Calculated properties

orthorhombic Hg$_4$SSe$_2$Te (No. 25) was studied in PBE0 (remark: doubtful), where its calculated largest E$_g$ near the Fermi energy equals 0.380 eV and its calculated occupied-unoccupied gap equals 0.380 eV.
Within BLYP, a neutral N vacancy (site 3 of 4) in Hf3Si3N8 (C2) (28-atom cell) is found to have a calculated largest E$_g$ near the Fermi energy of 1.416 eV and a calculated occupied-unoccupied gap of 0.000 eV.
Within hybrid DFT (HSE06), a neutral Cs vacancy defect (site 1 of 3) in orthorhombic Cs$_4$H$_3$Br (No. 47) (calculated in a cell of 32 atoms) is found to have a calculated largest E$_g$ near the Fermi energy of 3.364 eV, a net spin magnetization integrated over the cell of 1 μB and a maximum site-projected spin moment of 0.145 μB.
Bi incorporated on the Pb sublattice in dugganite-type V$_2$Zn$_3$Pb$_3$TeO$_{14}$ (1-in-6 replacement) was studied in DFT (r2SCAN), where its calculated largest E$_g$ near the Fermi energy equals 2.869 eV and its calculated occupied-unoccupied gap equals 0.301 eV. In experiments on undoped V2Zn3Pb3TeO14 (trigonal, P321), the band gap is 3.68 eV.